Calculated properties

When half-Heusler MnIrSb (space group F-43m) is calculated with r²SCAN, the shear modulus is 45.0 GPa, the Young's modulus (Y) is 122 GPa, the negative ratio of transverse to axial strain is 0.35, the density is 10.7 g/cm³, the bulk modulus (K) is 138 GPa and the universal anisotropy index A^U is 0.07.
When monoclinic Ba<sub>2</sub>Pt<sub>2</sub>GaSn<sub>3</sub> (space group Cm) is calculated with r²SCAN, the shear modulus is 24.2 GPa, the Young's modulus (Y) is 63.9 GPa, the negative ratio of transverse to axial strain is 0.32, the density is 8.51 g/cm³, the bulk modulus (K) is 56.3 GPa and the universal anisotropy index A^U is 1.1.
We ran r2SCAN+rVV10 on C10H14MgN4O8 (space group P-1) and found that its shear modulus is 9.7 GPa, its Young's modulus (Y) is 25.2 GPa, its negative ratio of transverse to axial strain is 0.30, its density is 1.71 g/cm³, its bulk modulus (K) is 17.2 GPa and its universal anisotropy index A^U is 3.2.
We ran r²SCAN on tetragonal Ti<sub>3</sub>FeRu<sub>4</sub> (space group P4/mmm) and found that its shear modulus is 115 GPa, its Young's modulus (Y) is 295 GPa, its negative ratio of transverse to axial strain is 0.29, its density is 8.87 g/cm³, its bulk modulus (K) is 229 GPa and its universal anisotropy index A^U is 0.18.